α-cristobalite SiO2 (P4_12_12, No. 92) | TASK | calculated VBM–CBM gap: 8.60 eV; vs experiment: SiO2 (amorphous, fused silica): band gap 9.0 eV (298 K)
Al5N2As3 (R3m, No. 160) | DFT-r2SCAN | minimum optical phonon frequency ω_min at the Γ point (imaginary modes negative): 58.11 cm⁻¹
Co4RhNb (F-43m, No. 216) | PBEsol+DMFT | max. long-lived d moment (PM state): 0.623 μ_B | largest instantaneous d-electron local moment: 1.749 μ_B | m*/m_band: 1.866
ordered CdAl0.5In1.5O4 (R-3m, No. 166) | DFT-PBEsol | cell volume per atom: 13.0 Å3/atom